| Compound | Symmetry | System | Theory | Remark | Result |
|---|---|---|---|---|---|
| an antiparallel bilayer of GaSe-type AlSe on ZrS2 with its upper layer shifted 1/6 of the cell's long diagonal from AbC CbbC stacking | - | sites lettered from the bottom, anions in capitals, strained to a common lattice, AbC AccA is at 1/3 | r2SCAN+rVV10 | not checked against measurements | energy relative to AbC AccA stacking 41.17 meV per unit cell; interlayer spacing d (between the facing atomic planes) 3.506 Å; electrostatic potential difference (vacuum above minus vacuum below) 129.7 mV |
| substitutional fluorine impurity (F_O) in amorphous In-Ga-Zn-O of composition In:Ga:Zn = 1:3:6 | - | O site, pre-defect nearest-neighbor distances 2.12 Å (In), 2.15 Å (Zn), 2.29 Å (In), 2.41 Å (In) | HISS | a learned potential made the glass; not checked against measurements; one site in one model | Fermi level, counted upwards from the conduction band minimum, at which the ion takes two electrons and parts into a neutral O vacancy and a distant ion (charge +1) 0.14 eV |
| Ir(CH₂CHCH₂)(CO)₃* → Ir(CO)₃* + CH₂CHCH₂* on CO/Ir(111) (CO precoverage = 5.6 nm⁻²) | - | in-plane cell area 1.61 nm² | rev-vdW-DF2 | this method missed its lab check on clean surfaces' barriers; a bond is so stretched that an adsorbate may be little more than its pieces; a ligand is bound by another atom than usual; an adsorbed state may be short-lived; the barrier may be far too high, as the path may not begin at the reactant's lowest pose | energy barrier for the surface reaction from the adsorbed initial state 1.18 eV |
| the reaction N2O* → NO* + N* on Ru(0001) precovered with 1.3 hfac per nm² | - | 1.59 nm² cell, hfac: hexafluoroacetylacetonate | harmonic transition-state theory on rev-vdW-DF2 | this method missed its lab check on clean surfaces' barriers | 200 °C forward rate constant, log10(k/s⁻¹) 12.1; 300 °C forward rate constant, log10(k/s⁻¹) 12.3; 400 °C forward rate constant, log10(k/s⁻¹) 12.4; log₁₀(k_−1/s⁻¹), reverse step, per site with θ = 1 for each reacting adsorbate, T = 300 °C -8.0; log10 of the probability of reaction per impinging gas molecule at 300 °C, provided the layer does not block it 0.0 |
| Si-Ge bond breaking by H2O, with assistance from H₃PO₄, in the water-solvated SiH(GeH₃)(OH)-GeH₃ cluster model of SiGe | - | 3 additional explicit water molecules, 1 M etchant, direct pathway without adduct formation | ωB97M-V/SMD//B3LYP-D4 | this method missed its lab check | complexation free energy at 25 °C (reactant complex minus separated reactants) 16.9 kJ mol⁻¹; ΔG_TS1 vs. isolated reactants (Si-O forms, Si-Ge breaks, H transfer, 25 °C) 97.2 kJ mol⁻¹; Gibbs free energy of the intermediate (bond cleaved, new group on the central atom) relative to the separated reactants at 25 °C 81.6 kJ mol⁻¹; G_rel of the 2nd TS (2 H transfers, T = 25 °C, zero at isolated reactants) 83.2 kJ mol⁻¹; Gibbs free energy of the product complex relative to the separated reactants at 25 °C -57.8 kJ mol⁻¹ |
| amorphous mixed oxide of indium, gallium and zinc in the atomic proportions 1:2:1 | - | In atom (bonded to 6 O; to 5 O without the defect; 3.86 Å from the defect) at interstitial H (charge -1; as a hydroxyl; nearest metals Ga at 2.4 Å, Ga at 2.5 Å, In at 3.1 Å, Ga at 3.3 Å and Ga at 3.3 Å) | LAK on r2SCAN geometries | such values missed their lab check, which had only other elements; a learned potential made the glass; metals trap two of the electrons, and in HSE06 such forms are almost never as stable as charge +1; includes a lasting rearrangement of the glass | ¹¹⁵In C_Q -164 MHz |
| amorphous Ga2O3 | - | hydroxyl's O at an O vacancy holding two H (charge +2) | LAK ΔSCF on r2SCAN geometries | a learned potential made the glass; without the cell's charged background, about 0.2 eV higher per unit of positive charge | site-averaged O 1s CLS (8 sites, site BE minus mean O BE in the defect-free film) 1.51 eV; O 1s core-level binding energy shift relative to the O average in the defect-free film (minimum over 8 sites) 0.81 eV; O 1s core-level binding energy shift relative to the O average in the defect-free film (maximum over 8 sites) 2.17 eV |
| zinc-blende Si₀.₅Ge₀.₅ | F4̄3m, cubic | silicon-site iron (Fe_Si), an ordered alloy, charge 0, spin 2, about C3v symmetry, nucleus: Si with 4 Ge at 2.39 to 2.40 Å, 7.86 Å from the atom with the most spin, mean of 6 alike | PBEsol on HSE06 geometries | not a gapped ground state in this method | atomic spin population (Voronoi partitioning) 0.010 electrons |
| an As dangling bond (backed by one As, one Ga and one In) near the interface of Al2O3 on As-terminated In0.5Ga0.5As(001) | - | 1.4 Å into the In0.5Ga0.5As from interface 2, the lower As-terminated (001) face of In0.5Ga0.5As against Al2O3, total charge 0, reaction: As-H + H′2 → As-H′ + HH′ | r2SCAN+rVV10 | one path at one site in one model; an end point may not be fully relaxed; more than one step, with one saddle converged; not checked against measurements | relative energy of the transition structure (zero: neutral passivated defect alone + gaseous H₂) 0.81 eV |
| Mg_2/α-cristobalite SiO₂(101), F coverage 4.9 per nm² | - | lowest-energy geometry found, no chemical reaction with the support | PBEsol | the same calculation in r2SCAN+rVV10 missed its lab check | per-atom dissociation energy of the supported cluster into isolated adatoms 0.08 eV; detachment energy of one atom to an isolated adatom 0.15 eV; energy per atom relative to the bulk metal 1.59 eV; cluster binding energy per atom with respect to atoms in vacuum (> 0 if bound) 0.13 eV |
| a shorted capacitor of wurtzite Al0.67Sc0.33N (0001) between Al(111) electrodes | - | 8 cation planes thick, ordered alloy with zigzag chains of the rarer cation, fcc Al strained to fit the film, abrupt single-domain model, polarized from bottom to top, with one N vacancy in the layer of cation plane 7 from the bottom, one per 55 Å², neutral cell, planes counted from the interface that the polarization points away from | r2SCAN+rVV10 | not checked against measurements; an electrode reconstructed | shift of the local bands in cation layer 7 caused by the defect, measured from the Fermi energy -0.64 eV; shift of the local bands in cation layer 8 caused by the defect, measured from the Fermi energy -0.16 eV |
| aqueous reaction in which H₂O₂ combined with NH₃ oxidizes the silicon–silicon bond of SiH(SiH₃)(OH)-SiH₃ (a molecular model of silicon) | - | +3 explicit H2O, [preassociated etchant] = 1 M, stepwise oxidation | ωB97M-V/SMD//B3LYP-D4 | this method missed its lab check | gas-phase ΔE_el part of the activation Gibbs energy at 25 °C -24.6 kJ mol⁻¹; ΔΔG‡_solv (continuum model, 25 °C) 4.5 kJ mol⁻¹; ZPE part of the Gibbs barrier (25 °C) 10.4 kJ mol⁻¹; thermal enthalpy component of the free energy barrier at 25 °C -1.9 kJ mol⁻¹; entropic contribution (−TΔS‡) to the Gibbs free energy of activation at 25 °C 60.2 kJ mol⁻¹ |